When orthorhombic Co2NiSi6 (space group Immm, #71) is calculated with DFT (PBE), the longest Ni bond length in the first coordination shell is 2.350 Å.

We ran DFT (PBE) on tetragonal NaZnSb (space group P4/nmm, #129) and found that its calculated energy gap is 0.00 eV.